Simulation summary

r2SCAN run on SrCaO2 in P-3m1, 3 + 3 superlattice finished: ΔEf = -3.1 eV per atom
r2SCAN run on ordered Ta0.5Nb0.5Pd3 in P21/m, 2/2 SL finished: ΔEf = -0.5 eV per atom
vdW-DF-C09 run on ordered Mg0.25Cd0.25Zn0.25Hg0.25Se in Pm, 2/2 SL (remark: doubtful: it includes the strain energy of another functional's geometry) finished: ΔEf = -0.6 eV per atom
r2SCAN run on HfVRuNi in P4mm finished: ΔEf = -0.3 eV per atom
PET-MAD-S 1.6 (machine-learned potential) run on ZnIn2GeP4 in I-42m finished: atomic volume = 23 Å3/atom
PBEsol run on ordered GaAs0.5P0.5 in Pmc21, 1/1 SL finished: atomic volume = 21 Å3/atom
OFR2 run on CaRu2Ni3 in P6/mmm (remark: doubtful: it includes the strain energy of another functional's geometry) finished: ΔEf = 0.2 eV per atom
rMS-RPBEl run on B1 TaC finished: N(E) within ~0.4 eV of EF = 0.307 states/eV per atom
PBEsol run on ZnCrN2 in P63mc finished: N(E) within ~0.4 eV of EF = 0.113 states/eV per atom
PBEsol run on CaMgPN3 in Cm, 1/1 SL (remark: doubtful) finished: direction-averaged hole mass mh (harmonic mean) = 2.783 m_e
SCAN run on V2CrAl in P42/mmc finished: theoretical band gap Eg = 0.0 eV
PBEsol+DMFT run on Fe2ZnSi in P4/mmm finished: largest persistent d-electron local moment in the paramagnet = 0.519 μB, maximum instantaneous local moment of a d shell = 1.705 μB, quasiparticle mass enhancement 1/Z = 1.659